non-crystalline La0.66Zr0.34O1.67 / r2SCAN with HSE06's shift (remark: a learned potential made the glass) / calculated Tauc band gap: 5.04 eV / index of refraction at 633 nm: 2.097
non-crystalline Hf0.72Mg0.23Nb0.05O1.79 / r2SCAN with HSE06's shift (remark: a learned potential made the glass) / calculated Tauc band gap: 4.83 eV / index of refraction at 633 nm: 2.033
non-crystalline hafnium silicon zirconium oxynitride (Hf0.62Si0.25Zr0.13O0.858N0.761) / DFT-r2SCAN (remark: a learned potential made the glass) / static k value: 19.3
amorphous Si50Na23P21Ba6 oxide / DFT-r2SCAN (remark: a learned potential made the glass) / static k value: 5.27
amorphous Si76Y13Sr11 oxide / r2SCAN with HSE06's shift (remark: a learned potential made the glass) / calculated Tauc band gap: 6.67 eV / index of refraction at 633 nm: 1.568
amorphous Fe62B16Co12Si10 / DFT-r2SCAN (remark: a learned potential made the glass) / density ρ: 7.179 g/cm^3 / mean coordination number: 12.2 / avg. bond length: 2.478 Å / energy of formation ΔE_f: -0.0347 eV per atom
non-crystalline Ta0.66Zr0.2Lu0.14O2.26 / r2SCAN with HSE06's shift (remark: a learned potential made the glass) / calculated Tauc band gap: 4.73 eV / index of refraction at 633 nm: 2.110
non-crystalline S0.79Ge0.21 / r2SCAN+rVV10 (remark: a learned potential made the glass) / density ρ: 2.438 g/cm^3 / tensile modulus: 10.4 GPa / mean coordination number: 2.42 / avg. bond length: 2.183 Å / energy of formation ΔE_f: -0.154 eV per atom
non-crystalline Te0.77Si0.17Ga0.06 / DFT-HSE06 (remark: a learned potential made the glass) / calculated bandgap energy with band tails omitted: 1.42 eV
non-crystalline Al0.51Si0.25Zr0.24O1.75 / r2SCAN with HSE06's shift (remark: a learned potential made the glass) / calculated Tauc band gap: 5.50 eV / index of refraction at 633 nm: 1.766
non-crystalline Zn0.56Sn0.3In0.07Si0.07O1.41 / r2SCAN with HSE06's shift (remark: a learned potential made the glass) / index of refraction at 633 nm: 2.032
non-crystalline silicon-nitrogen (79 at.% Si and 21 at.% N, 2.633 g/cm3) / r2SCAN+rVV10 (remark: a learned potential made the glass) / tensile modulus: 145 GPa / mean coordination number: 3.80 / avg. bond length: 2.148 Å / energy of formation ΔE_f: -0.138 eV per atom / P: 2.6 GPa
non-crystalline Si0.51Ti0.22Al0.21B0.06O1.86 / r2SCAN+rVV10 (remark: a learned potential made the glass) / density ρ: 2.644 g/cm^3 / tensile modulus: 72.3 GPa / average cation CN: 4.13 / avg. bond length: 1.695 Å / energy of formation ΔE_f: -3.03 eV per atom
non-crystalline Se0.38Ge0.34As0.28 / r2SCAN with HSE06's shift (remark: a learned potential made the glass; this method failed a lab check: Tauc gap, between like materials) / calculated Tauc band gap: 0.890 eV
non-crystalline Hf0.64Ta0.19Sc0.12Ti0.05O2.04 / r2SCAN+rVV10 (remark: a learned potential made the glass) / density ρ: 8.307 g/cm^3 / tensile modulus: 134 GPa / average cation CN: 6.20 / avg. bond length: 2.072 Å / energy of formation ΔE_f: -3.57 eV per atom
amorphous Al50Ta30Mg20 oxide / DFT-r2SCAN (remark: a learned potential made the glass) / static k value: 12.7